## theta-Al₂O₃, Mg–F complex (MgAl–FO), charge-state-specific ground-state geometry
HSEsol results
remark: not checked against measurements
V_rel (q = 0): 5.4 Å³
dE_f/dε for biaxial strain in the (001) plane, tension positive, q = 0: -122 meV/%
strain coefficient of the formation energy for uniaxial stress along [100], tension positive, charge state q = 0: -24 meV/%

## beta-Si₃N₄, C–C complex (CSi–CN), charge-state-specific ground-state geometry
DFT-HSE06 results
remark: not checked against measurements
V_rel (q = 0): -7.5 Å³